DFT-r2SCAN predicts that an O atom (bonded to 2 In and 1 Ga; 2.86 Å from the defect) at an O vacancy (charge +2; the missing O was bonded to 3 In; nearest metals In at 2.3 Å, In at 2.4 Å, In at 2.8 Å, In at 3.6 Å and In at 3.6 Å) in non-crystalline In–Ga–Zn oxide with [In]:[Ga]:[Zn] = 4:1:1 (remark: such values missed their lab check; a learned potential made the glass; includes a lasting rearrangement of the glass) has a ¹⁷O quadrupole coupling constant (C_Q) of 5.81 MHz and an electric field gradient asymmetry parameter of 0.24.
DFT-r2SCAN predicts that VSi2 (P6222) (C40 structure, in tension along [0001], other stresses relaxed) (remark: run without spin, though a magnetic state lies lower at the highest stress) has a lateral strain ε<sub>lat</sub> normal to the plane containing the load axis and [2-1-10] at 1% longitudinal tensile strain of -0.2 %, a lateral strain ε<sub>lat</sub> normal to the plane containing the load axis and [2-1-10] at 2.5% longitudinal tensile strain of -0.4 %, a lateral strain ε<sub>lat</sub> normal to the plane containing the load axis and [2-1-10] at 5% longitudinal tensile strain of -0.8 %, a lateral strain ε<sub>lat</sub> normal to the plane containing the load axis and [2-1-10] at 7.5% longitudinal tensile strain of -1.1 %, a lateral strain ε<sub>lat</sub> normal to the plane containing the load axis and [2-1-10] at 10% longitudinal tensile strain of -1.4 % and a lateral strain ε<sub>lat</sub> normal to the plane containing the load axis and [2-1-10] at 12.5% longitudinal tensile strain of -1.7 %.
DD-r²SCAN predicts that a C-on-Al substitution in α-Al<sub>2</sub>O<sub>3</sub> (R-3c, rhombohedral) (net spin 1 μB at charge -2 and 2 μB at charge -3) (remark: one charge is never the lowest (negative U); the spin is unsure; such values missed their lab check) has an emission bandwidth at 0 K for electron capture by a center of charge -2 of 0.67 eV and an emission FWHM at 0 K for hole capture in charge state -3 of 0.75 eV.
r²SCAN molecular dynamics predicts that the recoil ejection of SiF2 from the surface of reconstructed amorphous SiO<sub>2</sub> with free OH, plus 5.5 HF per nm² (kick along the outward normal to the group SiF2 as a whole, which has 2 Si-O bonds to the surface and whose Si lies 2.10 Å below the highest atom, 1.45 nm² cell at 0 K, one trajectory after a recoil of 19.89 eV, the departing fragment being the kicked atoms with any ligands that hung on them, less any that have broken away) (remark: a learned potential made the glass) has a local magnetic moment of the ejected fragment (atomic spheres) at 72.84 fs of 0.22 μB, a local magnetic moment of the ejected fragment (atomic spheres) at 95.34 fs of 0.08 μB, a local magnetic moment of the ejected fragment (atomic spheres) at 119.34 fs of 0.03 μB and a local magnetic moment of the ejected fragment (atomic spheres) at 152.34 fs of 0.00 μB.
PBEsol on rescaled r²SCAN geometries gives an unsupported 1.32-nm-thick nanosheet with (0001) faces, made of NbSi<sub>2</sub> (P6<sub>2</sub>22, hexagonal) (6 atomic layers) a DOS at E<sub>F</sub> of 0.663 states/(eV atom).
r²SCAN on HSE06 geometries gives a complex of a Ca-on-Ga substitution and a Fe-on-Ga substitution in wurtzite GaN (charge 0, spin 2, about Cs symmetry, nucleus: Ga with 4 N at 1.94 to 1.96 Å, 3.21 Å from the atom with the most spin, mean of 2 alike) (remark: the isotropic part lacks core polarization; in a test radical the isotropic part was over 25% off the all-electron value) a ⁶⁹Ga isotropic hyperfine coupling of 11.0 MHz and a Ga-69 dipolar hyperfine constant A<sub>dip</sub> (A∥ = A<sub>iso</sub> + 2A_dip) of 1.59 MHz.
ωB97X-D3(BJ) gives the gas-phase ligand exchange SiBr4 + AlI3 → SiBr3I + AlBrI2 a Si-I bond length in the first product (bond formed by the reaction) of 2.39 angstrom, a BO_Mayer(Si–I) of the new bond in product 1 of 1.25, a Hirshfeld partial charge on the Si atom of the first product of 0.23 e, an Al-Br distance (new bond, second product) of 2.23 angstrom, a MBO(Al–Br) for the new bond in the second product of 1.26 and a Hirshfeld atomic charge of Al in the second reaction product of 0.38 e.
HSEsol predicts that substitutional Os in α-Ge (in its lowest form at each charge) has a relaxation volume of the defect with charge -1, electron chemical potential at the VBM of -1.8 Å3, a relaxation volume at charge -1, Fermi level at the bottom of the conduction band of -9.6 Å3, a (dE_f/dε_∥)_min over orientations, (001) biaxial strain, tension positive, q = -1, E<sub>F</sub> = E<sub>VBM</sub> of -21 meV/%, a largest (most positive) strain derivative of the formation energy among defect orientations, (001) biaxial tension, charge state -1, Fermi level at the valence band maximum of 27 meV/%, a minimum ∂E<sub>form</sub>/∂ε over orientations, uniaxial tension along [110] with lateral relaxation, charge state -1, Fermi level at E<sub>v</sub> of -43 meV/% and a max. dE_f/dε over orientations (uniaxial stress ∥ [110], tensile ε > 0, q = -1, E<sub>F</sub> = E<sub>VBM</sub>) of 23 meV/%.
TASK predicts that Si on N's site near the interface of Si3N4 on the polar faces of GaN (3.9 Å into the GaN from interface 1, the Ga face, (0001), of GaN against Si3N4) (remark: one site in one model; includes a wider rearrangement of the stack; the same calculation in HSE06 missed its lab check) has a +3/+2 CTL relative to the GaN VBM of 1.92 eV and a +2/-1 CTL relative to the GaN VBM of 1.82 eV.
rev-vdW-DF2 predicts that the band of the scissor of NH2 bonded to Si (2 modes per cell) at the reacting site after the step N-H* + HfCl4 → N-HfCl3* + HCl on Si(100)-(2×1) surface made up of H–Si–Si–NH<sub>2</sub> dimers with all NH<sub>2</sub> groups on one side of the row (1.2 nm² cell) (remark: not checked against measurements; the product may have lower forms) has an IR intensity per cell with the field normal to the surface of 20 km/mol.
r²SCAN+rVV10 predicts that Sc single atom + V_Se(top) in free-standing InSe monolayer (where it lands from above, in a periodic sheet of 63 atoms) has a HOMO energy referenced to vacuum at the atom-bearing face of -4.84 eV and an ε<sub>LUMO</sub> relative to E<sub>vac</sub> on the atom's side of -4.03 eV.
PBEsol on HSE06 geometries gives a complex of an Al-on-Ge substitution and a Si-on-Ge substitution in rutile GeO<sub>2</sub> (charge 0, spin 1/2, about Cs symmetry, nucleus: O with 3 Ge at 1.89 to 1.90 Å, 2.7 Å from the atom with the most spin, mean of 2 alike) an isotropic part of the ¹⁷O hyperfine tensor of -0.70 MHz, an anisotropic part b of the ¹⁷O hyperfine interaction (A∥ = a<sub>iso</sub> + 2b) of -4.50 MHz, an eQV_zz/h at the ¹⁷O nucleus of 7.24 MHz and an integrated spin magnetization in the atom's Voronoi volume of 0.026 electrons.
transition-state theory with Eckart tunneling on ωB97M-V//ωB97X-D3(BJ) gives the gas-phase abstraction Al(N(CH<sub>3</sub>)<sub>2</sub>)3 + H → Al(CH<sub>3</sub>NCH<sub>2</sub>)(N(CH<sub>3</sub>)<sub>2</sub>)2 + H<sub>2</sub> a log10 of the per-collision reaction probability at 100 °C in the high-pressure limit of -3.3, a log10 of the per-collision reaction probability at 200 °C in the high-pressure limit of -2.9, a log10 of the per-collision reaction probability at 300 °C in the high-pressure limit of -2.7 and a log10 of the per-collision reaction probability at 400 °C in the high-pressure limit of -2.5.
HSE06-D3(BJ)//r²SCAN+rVV10 gives the reaction O-H* + O-SnBr3* → (O)2SnBr2* + HBr (later ligand exchange; following O-H* + SnBr4 → O-SnBr3* + HBr; the grafted Sn is bonded to one O and one OH of the surface) on hydroxylated rutile SnO<sub>2</sub>(110) at terminal and bridging OH coverages of 4.7 and 4.7 per nm² (1.29 nm² cell) (remark: r2SCAN+rVV10 missed its lab check on barriers; sensitive to the slab's thickness) an E<sub>act</sub> of 1.17 eV, an E<sub>b</sub>,rev referenced to the adsorbed products of 0.02 eV and an effective energy barrier including the desorption step (largest climb from any state to any later state) of 1.48 eV.
r²SCAN ΔSCF on r²SCAN+rVV10 geometries gives a Hf atom (bonded to 4 Cl, and to 2 O of the surface) of intact adsorbed HfCl4 on amorphous Ta2O5 with 4.7 OH per nm² (coverage 0.79 per nm²) (remark: not checked against measurements; one small patch, and a learned potential made the glass; the surface is metastable, as it has a lower form; less sure for a transition metal in a compound) a shift in Hf 4f7/2 core ionisation energy relative to hafnium attached to 4 Cl in HfCl<sub>4</sub> gas of -2.47 eV, a Hf 4f7/2 CLS in the initial-state approximation, relative to Hf bonded to 4 Cl in an isolated HfCl<sub>4</sub> molecule of -1.26 eV and a final-state relaxation contribution to the Hf 4f7/2 chemical shift from hafnium bonded to 4 chlorine atoms in the free HfCl<sub>4</sub> molecule of -1.21 eV.
DFT-r2SCAN predicts that an interstitial H atom close to the interface of HfO<sub>2</sub>/SiO<sub>2</sub> with Si<sub>0.75</sub>Ge<sub>0.25</sub>(001) pseudomorphically strained to Si (0.6 Å into the amorphous SiO2 from interface 4, the lower (001) face of Si0.75Ge0.25 against SiO2, bonded to 2 Si at charge +1, bonded to 1 Si at charge -1) (remark: one site in one model; its depth differs with its charge; the same calculation in HSE06 missed its lab check) has an effective electron correlation energy, U_eff, of the defect in charge state 0 of 0.27 eV.
HSE06-D3(BJ)//r²SCAN+rVV10 with a ωB97M-V cluster correction gives the reaction Ta-N-H* + AlCl3 → Ta-N-AlCl2* + HCl (next cycle's ligand exchange; following N-H* + TaCl5 → N-TaCl4* + HCl and then N-TaCl4* + NH3 → N-TaCl3(NH2)* + HCl and then N-TaCl3(NH2)* + NH3 → N-TaCl2(NH2)2* + HCl and then N-TaCl2(NH2)2* + NH3 → N-TaCl(NH2)3* + HCl and then N-TaCl(NH2)3* + NH3 → N-Ta(NH2)4* + HCl; the grafted Ta is bonded to one NH of the surface) on (0001) surface of β-Si<sub>3</sub>N<sub>4</sub> covered with NH<sub>2</sub> (6.0 nm⁻²) and NH (6.0 nm⁻²) (1.50 nm² cell) (remark: r2SCAN+rVV10 missed its lab check on barriers; a higher saddle may lie on the way; a lower path may exist; the path ends above the lowest product, and the step's own rise may be far lower) an overall E<sub>a</sub> (max. rise from any state to a later state, incl. desorption) of 2.17 eV.
r²SCAN+rVV10 gives the reaction Zr-O + NH3 → Zr-NH2 + H-O of one molecule with one Zr-O bond in amorphous-phase Zr<sub>2</sub>Al<sub>2</sub>O<sub>7</sub> (at one 2.17 Å bond picked for a low transition state, with the attacked Zr bonded to 7 O, and the leaving O to 1 Al and 2 Zr at angles of 99° and 138° to the bond, in the product) (remark: a learned potential made the glass; other bonds change too; the attacked bond doesn't fully break) a net atomic charge on the attacked Zr (Bader) of 2.65 e, a leaving O Bader charge of -1.38 e, a Bader charge of the molecule-derived N of -1.49 e and a Bader charge on the transferred H atom of 0.60 e.
DFT-HSE06 predicts that a complex of a Ti-on-Hf substitution and Li in an interstitial position in monoclinic HfO<sub>2</sub> (P2<sub>1</sub>/c, monoclinic) (net spin 1 μB at charge +2 and 0 μB at charge +1) (remark: the same atoms are lower as another defect; such energies were too low in their lab check) has a vertical transition energy for radiative electron capture, initial charge state +2 of 4.20 eV.
B2GP-PLYP-D3(BJ)//ωB97X-D3(BJ) gives the gas-phase dissociative ionization e⁻ + Fe(acac)3 → Fe(acac)2⁺ + acac + 2 e⁻ (acac: acetylacetonato) (remark: not checked against measurements) a 0 K thermochemical threshold energy of 9.06 eV.
HSE06 on r²SCAN geometries predicts that In<sub>2</sub>O<sub>3</sub>:Mo (Ia-3, [Mo] = 9.5×10²⁰ cm⁻³, 3.12% of In sites) (periodic array of neutral dopants, site beside 6 O, at the undoped r2SCAN lattice, site symmetry -3, no spin-orbit coupling) (remark: not checked against measurements; another form is close in energy, and other methods may prefer it) has a ratio of doped to pristine conduction band velocity where E<sub>F</sub> would lie with one electron per dopant, corrected for the array's zone folding of 0.98, a spectral weight retained by the unfolded CB at the energy that one electron per dopant would fill it to of 97 %, a Mo contribution to the conduction band at the energy reached by filling it with one electron per dopant of 1.2 % and a host CB weight on the substitution site before doping (at E<sub>F</sub> for one electron per dopant) of 1.7 %.
r²SCAN on r²SCAN+rVV10 geometries gives a surface P atom (bonded to 3 In, and to Si of the adsorbate; 0.4 Å below the adsorbate-free surface's top heavy atom) beside reacted SiH2Cl2 (split into ClH2Si (on P) and Cl (on In)) on clean InP(110) surface (coverage 0.68 per nm²) (remark: other products may be lower) an initial-state Bader charge of P (no core hole) of -1.21 e and a QTAIM charge of P in the presence of the core hole, including the hole's charge of -1.13 e.
B3LYP-D4/C-PCM predicts that the first transition state in the aqueous cleavage of the Si-H bond of SiH(GeH3)2-H (a cluster model of SiGe) by F⁻ with NH4⁺ (3 further explicit waters, etchant at 1 mol/L, its parts already together, associative path; at this point: Si-F forms) has a Si(central)–H(leaving) bond length of 1.485 angstrom, an imaginary frequency (absolute value) of 111 cm-1, a bond-forming Si–F distance of 2.259 angstrom and a ∠(forming bond, bond to LG) of 80 degrees.
r²SCAN+rVV10 gives Sb<sub>2</sub>Te<sub>3</sub> (R-3m, rhombohedral) (tetradymite structure, in tension along [10-10], other stresses relaxed) a smallest Christoffel matrix eigenvalue ρv² over all directions at 5% tensile strain of 10.7 GPa.